Simulation summary

We ran r²SCAN+rVV10 on a (20-3)-oriented As2Cl surface [#12] and found that its surface energy is 0.16 J/m2.
When a (01-12)-oriented ScAlCO surface [#166] is calculated with r²SCAN, the surface energy is 1.60 J/m2.
We ran HSE on Cu2FeO2(BO3) [P21/c] and found that its largest atomic moment is 4.05 μB, its magnetisation is 0.00 T and its lead of parallel spins over the best other order is -29 meV per magnetic atom.
When the (10-1) surface of TiV2C3 [C2/m] is calculated with r²SCAN, the work function is 4.03 eV.
When BaAu3Sb [#129] is calculated with r²SCAN, the bulk modulus is 66 GPa.
We ran HSE on Na2MgBr4 [#65] and found that its calculated band gap is 5.41 eV.
We ran r²SCAN on a (103)-oriented WIr2 surface [#62] and found that its surface energy is 3.22 J/m2.
We ran r²SCAN on a (112)-oriented Au2RhIn surface [#123] and found that its surface energy is 1.06 J/m2.